DFT results

r2SCAN with semicore states run on amorphous InGaZnO₄ quenched at 270 K/ps, O atom (bonded to 1 Ga and 2 Zn at 1.83 to 1.92 Å), undefected host, quenched structure no. 1 (remark: such values missed their lab check; a learned potential made the glass) finished: quadrupole coupling C_Q of ¹⁷O = 4.81 MHz